Calculated properties

crystal	case	theory	remark	result
Cd_Ga in free-standing monolayer GaSe	-	HSE06	such sites, shapes and spins missed their lab check	net magnetic moment from spin at q = +1 0.0 μ_B; nearest-neighbor distance of the Cd atom (to Se) in the +1 charge state 2.53 Å; Bader net charge on cadmium in charge state +1 0.74 e; net magnetic moment from spin at q = 0 1 μ_B; nearest-neighbor distance of the Cd atom (to Se) in the 0 charge state 2.60 Å; Bader net charge on cadmium in charge state 0 0.59 e
C vacancy near the interface of SiO2 on 4H-SiC(11-20)	3.8 Å into the 4H-SiC from interface 2, at a site bonded to 4 Si	HSE06	one site in one model	net spin magnetic moment in charge state -1 1 μ_B; shortest Si-Si distance across the vacancy in charge state -1 2.54 Å; maximum Hirshfeld spin moment on a single atom (Si), charge state -1 0.32 μ_B
interstitial Se atom located within the sheet of suspended single-layer Janus 2H-MoSSe	-	HSE06	the same atoms are lower as another defect; may be a broken-symmetry spin state; such sites, shapes and spins missed their lab check	net magnetic moment from spin at q = -1 1 μ_B
interstitial H near the a-Al2O3/a-InGaZnO4 interface	4.5 Å into the amorphous InGaZnO4 from interface 1, bonded to 1 O at charge +1, bonded to 1 Ga at charge -1	HSE06	one site in one model; its depth differs with its charge	net spin magnetic moment in charge state +1 0.00 μ_B; nearest-neighbour distance of the H atom (H–O), q = +1 0.989 Å; net atomic charge on the H atom from IAO population analysis, charge state +1 0.37 e
one NO molecule on free-standing monolayer h-BN with a triangular nine-atom hole (six B and three N) whose 9 rim atoms each carry one H	at the transition state for passing through	HSE06-D3(BJ) on r²SCAN+rVV10 geometries	-	magnetic moment from the integrated net spin density 1 μ_B; calculated occupied–unoccupied gap at the Brillouin-zone centre (96-atom periodic sheet) 2.05 eV
substitutional Ga on an Hf site near the amorphous HfO2/amorphous InGaZn4O7 interface	3.8 Å into the amorphous HfO2 from interface 1, at a site bonded to 7 O	HSE06	one site in one model; its depth differs with its charge	net spin magnetic moment in charge state -1 0.00 μ_B; nearest-neighbour distance of the Ga atom (Ga–O), q = -1 1.802 Å; net atomic charge on the Ga atom from IAO population analysis, charge state -1 1.05 e
Mo on Hf's site in free-standing monolayer 1T-HfS2	-	HSE06	such sites, shapes and spins missed their lab check	net magnetic moment from spin at q = +2 0.0 μ_B; nearest-neighbor distance of the Mo atom (to S) in the +2 charge state 2.25 Å; Bader net charge on molybdenum in charge state +2 1.77 e; net magnetic moment from spin at q = +1 1 μ_B; nearest-neighbor distance of the Mo atom (to S) in the +1 charge state 2.21 Å; Bader net charge on molybdenum in charge state +1 1.70 e
an O vacancy near the interface of monoclinic HfO2(001) on amorphous SiO2	6.2 Å into the amorphous SiO2 from interface 2, at a site bonded to 2 Si	HSE06	one site in one model	net spin magnetic moment in charge state 0 0.00 μ_B; shortest Si-Si distance across the vacancy in charge state 0 2.42 Å
interstitial H near the interface of SiO2 on Si(001) under 1.5% biaxial compression	5.7 Å into the amorphous SiO2 from interface 1, bonded to 1 O at charge +1, bonded to 1 Si at charge -1	HSE06	one site in one model	net spin magnetic moment in charge state -1 0.00 μ_B; nearest-neighbour distance of the H atom (H–Si), q = -1 1.519 Å; net atomic charge on the H atom from IAO population analysis, charge state -1 -0.29 e
B substituting for Se in free-standing monolayer 1T-PtSe2	-	HSE06	such sites, shapes and spins missed their lab check	net magnetic moment from spin at q = +1 2 μ_B; nearest-neighbor distance of the B atom (to Pt) in the +1 charge state 2.08 Å; Bader net charge on boron in charge state +1 0.73 e; net magnetic moment from spin at q = 0 1 μ_B; nearest-neighbor distance of the B atom (to Pt) in the 0 charge state 2.03 Å; Bader net charge on boron in charge state 0 0.69 e
an O vacancy near the interface of Al2O3 on GaN(0001)	1.1 Å into the amorphous Al2O3 from interface 2, the N face, (000-1), of GaN against Al2O3, at a site bonded to 3 Al	HSE06	one site in one model	net spin magnetic moment in charge state +2 0.00 μ_B; shortest Al-Al distance across the vacancy in charge state +2 3.93 Å
O vacancy near the interface of HfO2/SiO2 on Si(001)	1.6 Å into the amorphous SiO2 from interface 2, the first interface of SiO2 with HfO2, at a site bonded to 2 Si	HSE06	one site in one model	net spin magnetic moment in charge state 0 0.00 μ_B; shortest Si-Si distance across the vacancy in charge state 0 2.38 Å
N(Si)2(Ga) dangling-bond defect near the interfaces of Si3N4 with the polar faces of Al0.25Ga0.75N	1.4 Å into the amorphous Si3N4 from interface 1, the metal face, (0001), of Al0.25Ga0.75N against Si3N4	HSE06	one site in one model	net spin magnetic moment in charge state 0 1 μ_B; nearest-neighbour distance of the N atom (N–Si), q = 0 1.774 Å; net atomic charge on the N atom from IAO population analysis, charge state 0 -0.69 e; maximum Hirshfeld spin moment on a single atom (N), charge state 0 0.65 μ_B
one He atom on free-standing monolayer h-BN with a single N vacancy	the relaxed defect's two sides differ, and one is called the upper, at the transition state for passing through	RPBE-D3(0) on r²SCAN+rVV10 geometries	-	magnetic moment from the integrated net spin density 1 μ_B
N vacancy near the heterointerface of Al0.25Ga0.75N grown pseudomorphically on GaN(0001)	0.9 Å into the GaN from interface 2, the N face, (000-1), of GaN against Al0.25Ga0.75N, at a site bonded to 1 Al + 3 Ga	HSE06	one site in one model	net spin magnetic moment in charge state +3 0.00 μ_B; shortest Ga-Ga distance across the vacancy in charge state +3 3.87 Å
S-substitutional Te in freestanding ML 2H-WS2	-	HSE06	such sites, shapes and spins missed their lab check	net magnetic moment from spin at q = 0 0.0 μ_B; nearest-neighbor distance of the Te atom (to W) in the 0 charge state 2.71 Å; Bader net charge on tellurium in charge state 0 -0.17 e
interstitial H near the interface of Si4O5N2 on Si(001)	0.4 Å into the Si from interface 2, bonded to 1 Si at charge +1, bonded to 1 Si at charge -1	HSE06	one site in one model	net spin magnetic moment in charge state 0 1 μ_B; nearest-neighbour distance of the H atom (H–Si), q = 0 1.49 Å; net atomic charge on the H atom from IAO population analysis, charge state 0 -0.16 e; maximum Hirshfeld spin moment on a single atom (Si), charge state 0 0.47 μ_B
oxygen occupying one selenium site in a single layer of 2H-WSe2 in vacuum with both in-plane lattice constants expanded by 2%	-	HSE06	such sites, shapes and spins missed their lab check	net magnetic moment from spin at q = 0 0.0 μ_B; nearest-neighbor distance of the O atom (to W) in the 0 charge state 2.07 Å; Bader net charge on oxygen in charge state 0 -1.17 e
W on S's site in free-standing monolayer 2H-MoS2	-	HSE06	such sites, shapes and spins missed their lab check	net magnetic moment from spin at q = 0 2 μ_B; nearest-neighbor distance of the W atom (to Mo) in the 0 charge state 2.50 Å; Bader net charge on tungsten in charge state 0 0.59 e; net magnetic moment from spin at q = -1 3 μ_B; nearest-neighbor distance of the W atom (to Mo) in the -1 charge state 2.68 Å; Bader net charge on tungsten in charge state -1 0.47 e
interstitial H near the a-Al2O3/a-In3GaZn2O8 interface	3.2 Å into the amorphous Al2O3 from interface 1, bonded to 1 O at charge +1, bonded to 2 Al + 1 Zn at charge -1	HSE06	one site in one model; its depth differs with its charge	net spin magnetic moment in charge state -1 0.00 μ_B; nearest-neighbour distance of the H atom (H–Al), q = -1 1.676 Å; net atomic charge on the H atom from IAO population analysis, charge state -1 -0.32 e
a Si dangling bond (backed by three Si) with N in place of the Si near the interface of HfO2 on Si(001)	0.6 Å into the Si from interface 1, the upper (001) face of Si against HfO2	HSE06	one site in one model	net spin magnetic moment in charge state 0 0.00 μ_B; nearest-neighbour distance of the N atom (N–Si), q = 0 1.826 Å; net atomic charge on the N atom from IAO population analysis, charge state 0 -0.98 e
oxygen vacancy with incorporated nitrogen near the interface between amorphous HfO2 and the amorphous In2O3 beneath it	2.4 Å into the amorphous In2O3 from interface 1	HSE06	one site in one model	net spin magnetic moment in charge state +4 1 μ_B; nearest-neighbour distance of the N atom (N–O), q = +4 1.323 Å; net atomic charge on the N atom from IAO population analysis, charge state +4 0.13 e; maximum Hirshfeld spin moment on a single atom (N), charge state +4 0.57 μ_B
O monovacancy close to the am-Al2O3/beta-Ga2O3(-201) heterointerface	5.4 Å into the amorphous Al2O3 from interface 2, at a site bonded to 3 Al	HSE06	one site in one model	net spin magnetic moment in charge state 0 0.00 μ_B; shortest Al-Al distance across the vacancy in charge state 0 2.63 Å
a vacancy of Se beside a vacancy of Se across the layer in free-standing monolayer 1T-HfSe2	-	HSE06	the spin is unsure; such sites, shapes and spins missed their lab check	net magnetic moment from spin at q = +2 0.0 μ_B
V_O near the interface of SiO2 on Si0.75Ge0.25(110), Si0.75Ge0.25 lattice-matched in plane to Si	3.4 Å into the amorphous SiO2 from interface 2, at a site bonded to 2 Si	HSE06	one site in one model	net spin magnetic moment in charge state +1 1 μ_B; shortest Si-Si distance across the vacancy in charge state +1 4.06 Å; maximum Hirshfeld spin moment on a single atom (Si), charge state +1 0.65 μ_B
V_O with added N near the a-SiO2/a-InGaZnO4 interface (model 2)	0.4 Å into the amorphous SiO2 from interface 1	HSE06	one site in one model	net spin magnetic moment in charge state +1 0.00 μ_B; nearest-neighbour distance of the N atom (N–O), q = +1 1.491 Å; net atomic charge on the N atom from IAO population analysis, charge state +1 -0.62 e
Si_Ga in free-standing monolayer GaS	-	HSE06	such sites, shapes and spins missed their lab check	net magnetic moment from spin at q = +1 0.0 μ_B; nearest-neighbor distance of the Si atom (to S) in the +1 charge state 2.18 Å; Bader net charge on silicon in charge state +1 1.76 e; net magnetic moment from spin at q = 0 1 μ_B; nearest-neighbor distance of the Si atom (to S) in the 0 charge state 2.21 Å; Bader net charge on silicon in charge state 0 1.41 e
one Br atom on free-standing monolayer h-BN with a four-atom hole (one N and its three neighbours) whose 6 rim atoms are replaced by O	where it lands	rev-vdW-DF2 on r²SCAN+rVV10 geometries	-	magnetic moment from the integrated net spin density 1 μ_B
single layer of 2H-MoTe2 in vacuum with two adjacent tellurium atoms missing from the same plane	-	HSE06	the spin is unsure; may be a broken-symmetry spin state; such sites, shapes and spins missed their lab check	net magnetic moment from spin at q = -1 3 μ_B
defect-free freestanding graphene with one N atom on it	at the transition state for passing through	r²SCAN+rVV10	bonds of the sheet break open; the spin state depends on the k-mesh	magnetic moment from the integrated net spin density 1 μ_B
H adsorbed on free-standing monolayer 1T-ZrS2	-	HSE06	a carrier spreads over the cell; such sites, shapes and spins missed their lab check	net magnetic moment from spin at q = 0 1 μ_B; nearest-neighbor distance of the H atom (to S) in the 0 charge state 1.34 Å; height of hydrogen above the surface atomic plane of the 2D layer (charge state 0) 1.29 Å; Bader net charge on hydrogen in charge state 0 0.07 e
Si dangling bond (backed by two N and one O) with P in place of the Si near the interface of SiO2 on Si3N4	0.7 Å into the amorphous Si3N4 from interface 2	HSE06	one site in one model; the defect moves or rebonds away from this site	net spin magnetic moment in charge state +2 0.00 μ_B; nearest-neighbour distance of the P atom (P–O), q = +2 1.494 Å; net atomic charge on the P atom from IAO population analysis, charge state +2 1.82 e